First-principles data

The bound Ar–vacancy pair, with the vacancy on the Cu site, in tetragonal CuAl2 (I4/mcm, tetragonal) (Ar next to 11 Al and 3 Cu, one Al atom moved from its own site to a site of Cu, including the vacancy's formation, Ar taken from Ar gas, removed Cu referred to the pure element) was studied in DFT (r2SCAN) (remark: not checked against measurements), where its dissolution energy neglecting zero-point vibrations equals 5.66 eV and its solution energy E_sol including zero-point energy equals 5.70 eV. Within DFT (r2SCAN), a Zn atom (bonded to 5 O; 2.34 Å from the defect) at interstitial H (charge -1; as a hydroxyl; nearest metals Zn at 2.3 Å, Zn at 2.3 Å, In at 2.5 Å, Zn at 2.6 Å and Zn at 2.6 Å) in non-crystalline In-Zn oxide of metal composition In:Zn = 1:5 (remark: such values missed their lab check; a learned potential made the glass; it may ionize in a larger cell; metals trap two of the electrons, and in HSE06 such forms are almost never as stable as charge +1; includes a lasting rearrangement of the glass) is found to have a zinc-67 quadrupolar coupling C_Q of 15.5 MHz and a quadrupolar asymmetry parameter ηQ of 0.82. gaseous Sn(tBu)(NMe2)3 (name: (tert-butyl)tris(dimethylamido)tin) was studied in PBE0-D3(BJ)//ωB97X-D3(BJ) (remark: not checked against measurements), where its IP_vert equals 6.98 eV, its adiabatic ionization potential equals 6.72 eV, its adiabatic electron affinity equals 0.16 eV and its vertical electron detachment energy of the anion equals 1.21 eV. hexagonal ZnO (P63mc, hexagonal) (wurtzite) was studied in DFT (r2SCAN), where its Bader charge of Zn (on the site beside 4 O) equals 1.27 e and its Bader charge of O (on the site beside 4 Zn) equals -1.27 e. Within RPBE//rev-vdW-DF2, the reaction RhCl(CO)2* + O* → RhCl(CO)* + CO2* on Rh(111) precovered with 6.0 O per nm² (1.01 nm² cell) (remark: the layer rearranges into a higher form than its reference, and a lower one may exist; the barrier may be too low, as DFT didn't follow the whole path; the clean surface's value is doubtful) is found to have a difference in gas-referenced transition-state energy between the covered and clean surfaces (covered − clean) of 1.49 eV. tetragonal P42/nmc ZrO2 with La substituting 6.25% of the cation sites and charge-compensating vacancies on 1.56% of the O sites (in-plane cell vectors of the polar phase's (001) plane scaled by -3% biaxial strain, own orientation of lowest energy, one special quasi-random Zr30La2O63 cell) was studied in r2SCAN+rVV10 (remark: not checked against measurements), where its ⟨ε∞⟩ equals 5.04. the reaction TaCp(CO)4(g) + 2 SiH4(g) → TaSi2(s) + 5/3 CH3CHCH2(g) + 4 CO(g) + 3/2 H2(g) was studied in RPBE//rev-vdW-DF2 (remark: this method missed its lab check, putting depositions too far uphill), where its electronic energy change of the reaction, ΔE equals 0.58 eV, its free energy change of the reaction at 200 °C, 1 bar of each gas equals -2.21 eV, its free energy change of the reaction at 300 °C, 1 bar of each gas equals -2.81 eV and its free energy change of the reaction at 400 °C, 1 bar of each gas equals -3.40 eV. Within rev-vdW-DF2, the band of the umbrella of SiH3 bonded to Si (one mode per cell) at the reacting site after the step Si2H6(g) → Si2H5* + H* (at two bonded surface atoms (bare Si and bare Si)) on otherwise H-saturated Si(110) surface (cell area 1.3 nm²) (remark: the product may have lower forms) is found to have a harmonic frequency of 839 cm⁻¹. the reaction Co(CO)3(NO)* → Co(CO)3* + NO* on Co/Si-terminated CoSi(100) precovered with 6.8 Cl per nm² (1.17 nm² cell) was studied in optB88-vdW//rev-vdW-DF2 (remark: the same calculation in rev-vdW-DF2 missed its lab check on clean surfaces' barriers; the surface itself rearranges; the layer rearranges into a higher form than its reference, and a lower one may exist), where its Ea,app (from the gas-phase reactant) equals -0.20 eV. Within DFT (r2SCAN), an O atom (bonded to 2 In and 2 Ga; 3.81 Å from the defect) at an O vacancy holding one H (charge +1; as H on metal; the missing O was bonded to 1 In and 2 Ga; nearest metals Ga at 1.7 Å, Ga at 1.9 Å, In at 2.2 Å, Ga at 3.4 Å and In at 3.4 Å) in amorphous mixed oxide of indium, gallium and zinc in the atomic proportions 1:4:1 (remark: not checked against measurements; a learned potential made the glass; without the cell's charged background, about 0.2 eV higher per unit of positive charge; with the core hole its sign may differ) is found to have an initial-state contribution to the O 1s binding energy shift from the average over O atoms in the defect-free film of 0.28 eV and an initial-state chemical shift of the O 1s XPS binding energy from the same atom's defect-free value of -0.07 eV. The antiphase boundary on (110) in ZnSe (F-43m) (after sliding sideways from the ideal structure, under 3% compressive strain along the plane's normal, counting the work against that constant stress) was studied in DFT (r2SCAN), where its normal displacement across the fault (positive for expansion) equals 0.13 Å. Within rev-vdW-DF2, an ordered monolayer of the carboxylic acid C9H18O2 (R-COOH → RCOO* + H*, R = octyl, H* on a surface anion) on pristine anatase TiO2(101) (molecules packed at 2.58 per nm², 1 to a cell) (remark: this kind of calculation missed its lab check) is found to have a monolayer thickness (top atom of the uncoated surface to top atom of the molecules, excluding H) of 6.3 Å. Within RPBE//rev-vdW-DF2, HF adsorbed on Mo(110) precovered with 6.2 O per nm² (1.12 nm² cell) (remark: the same calculation in rev-vdW-DF2 missed its lab check on clean surfaces) is found to have an Ead (negative = bound) of -0.04 eV and a weakening of adsorption relative to the clean surface (positive if weaker) of 0.01 eV. O on Se's site in free-standing monolayer MoSSe (Janus 2H) was studied in hybrid DFT (HSE06) (remark: not checked against measurements), where its formation energy for charge state q = 0, with μ_Se from solid Se and the other species referenced to O2 gas equals -1.42 eV. Within ωB97M-V with measured sublimation enthalpies, the reaction Ir(CH2CHCH2)3(g) + 3/2 H2(g) → Ir(s) + 3 CH3CHCH2(g) (remark: this method missed its lab check) is found to have a change in enthalpy on reaction, ΔH, at 298 K of -2.09 eV. the reaction MnCl(CO)2(g) + e⁻ → MnCl(CO)(g) + CO⁺(g) + 2e⁻ was studied in r2SCAN-D4//ωB97X-D3(BJ) (remark: not checked against measurements), where its thermochemical threshold at 0 K equals 14.69 eV. Ge–Ge oxidation by H2O2(aq) in the GeH(GeH3)F-GeH3 cluster model of Ge (3 additional explicit water molecules, 1 M etchant, stepwise oxidation) was studied in PBE0-D3(BJ)/SMD//B3LYP-D4 (remark: this method missed its lab check; the change with temperature is unreliable; ωB97M-V's barriers for Ge and SiGe are far above those from measured etch rates), where its log10 of the per-bond transition state theory rate in s⁻¹ at 80 °C in 1 M etchant equals -6.5. hexagonal YRh5 (P6/mmm, hexagonal) (r2SCAN lattice parameters and atomic positions) was studied in r2SCAN + SOC, where its average carrier speed at the Fermi level equals 4.02 ×10⁵ m/s. Within optB88-vdW//rev-vdW-DF2, Ru(chd) adsorbed on Ru(10-11) (chd: 1,3-cyclohexadiene) (remark: the same calculation in rev-vdW-DF2 missed its lab check) is found to have a formation energy w.r.t. Ru(s) + CH4(g) + H2(g) of 4.79 eV. A complex of Cu at an interstitial site and Si-site Al in quartz (SiO2) (P3221, trigonal) (charge -1, spin 1/2, about C2 symmetry, nucleus: O with 2 Si at 1.60 to 1.72 Å, 2.54 Å from the atom with the most spin, mean of 2 alike) was studied in DD-PBE0 on HSE06 geometries (remark: this charge is never the stable one), where its ¹⁷O hyperfine coupling (Axx + Ayy + Azz)/3 equals -131 MHz, its A_dip(¹⁷O) (A∥ = A_iso + 2A_dip) equals -24.5 MHz, its ¹⁷O quadrupolar coupling constant CQ equals -4.65 MHz and its Voronoi atomic spin population ρ equals 0.153 electrons. Within r2SCAN+rVV10, m-phase Hf0.5Zr0.5O2 (P21/c), Si dopant at 3.12% of cation sites, non-charge-compensated O vacancies at 3.12% of O sites (fully relaxed, single Zr16Hf15SiO62 SQS) (remark: not checked against measurements) is found to have an average low-frequency dielectric constant at constant strain of 19.5, a ⟨ε∞⟩ of 5.18, a smallest eigenvalue of the static εr tensor at zero strain change of 14.9, an intermediate principal static dielectric constant at constant strain of 20.5 and a highest principal component of the static clamped-strain permittivity of 23.2. orthorhombic LiSr2Ge3 (Pnnm, orthorhombic) (DFT-r2SCAN optimised structure, c0 < a0 < b0) was studied in hybrid DFT (HSE06), where its resistivity–mean free path product for transport along a, constant-λ approximation equals 81.7 ×10⁻¹⁶ Ω m², its ρ₀λ product along b (constant mean free path approximation) equals 1230 ×10⁻¹⁶ Ω m², its ρ₀λ product along c (constant mean free path approximation) equals 20.4 ×10⁻¹⁶ Ω m² and its ρλ (constant λ, from direction-averaged σ) equals 48.4 ×10⁻¹⁶ Ω m². Within DFT (r2SCAN), C on O's site in monoclinic HfO2 (P21/c) (on the O site with 3 Hf neighbours at a mean 2.08 Å, net spin 0 μB at charge +2 and 1 μB at charge +1, in a metastable form at charge +2) (remark: one charge is never the lowest (negative U); the spin is unsure; a lower electronic state was found) is found to have a configuration-coordinate difference ΔQ between the q = +2 and q = +1 equilibrium geometries of 2.61 amu^½ Å and a largest shift in atomic position between the relaxed +2 and +1 charge states of 0.18 Å. Within DFT (r2SCAN), an O atom (bonded to 1 In, 1 Ga and 1 Zn; 3.49 Å from the defect) at interstitial H (charge -1; as a hydroxyl; nearest metals Ga at 2.4 Å, Zn at 2.5 Å, Zn at 2.5 Å, Zn at 2.7 Å and Ga at 2.7 Å) in amorphous mixed oxide of indium, gallium and zinc in the atomic proportions 1:3:2 (remark: such values missed their lab check; a learned potential made the glass; metals trap two of the electrons, and in HSE06 such forms are almost never as stable as charge +1; includes a lasting rearrangement of the glass) is found to have a ¹⁷O quadrupole coupling constant (C_Q) of 2.87 MHz and a quadrupolar asymmetry parameter ηQ of 0.64.